compound & case & theory & remark & result \\
\hline
amorphous Ga$_{2}$O$_{3}$ & Ga atom (bonded to 4 O; 2.66 Å from the defect) at an O vacancy (charge +2; the missing O was bonded to 3 Ga; nearest metals Ga at 2.4 Å, Ga at 2.5 Å, Ga at 2.7 Å, Ga at 3.1 Å and Ga at 3.7 Å) & LAK on r²SCAN geometries & such values missed their lab check; a learned potential made the glass; includes a lasting rearrangement of the glass & ⁷¹Ga C_Q -13.7 MHz \\
amorphous Ga-Zn oxide (Ga:Zn = 2:1) & Ga atom (bonded to 4 O at 1.82 to 1.88 Å) (the higher in coupling of 2 such), defect-free, quenched sample 8 & r²SCAN with semicore states & such values missed their lab check; a learned potential made the glass; the sign means little, as η is near 1 & ⁷¹Ga C_Q -15.0 MHz \\
amorphous In-Ga oxide (In:Ga = 1:2) & Ga atom (neighbours O at 1.78, 1.90 and 1.97 Å; H at 1.54 Å; nearest metal Ga at 2.94 Å; 1.54 Å from the defect) at an O vacancy with one H 4.3 Å away (charge +1; as H on metal; the missing O was bonded to 1 In and 2 Ga; the metals nearest to the vacant site are Ga at 1.9 Å, In at 2.0 Å, Ga at 2.3 Å, In at 2.9 Å and Ga at 3.5 Å) & HSE06 on r²SCAN geometries & such values missed their lab check; a learned potential made the glass & ⁷¹Ga C_Q -32.0 MHz; EFG tensor asymmetry 0.76 \\
amorphous In-Ga oxide (In:Ga = 1:5) & Ga atom (bonded to 4 O at 1.80 to 1.89 Å), defect-free, quenched sample 7 & LAK on r²SCAN geometries & such values missed their lab check; a learned potential made the glass; the sign means little, as η is near 1 & ⁷¹Ga C_Q 16.7 MHz \\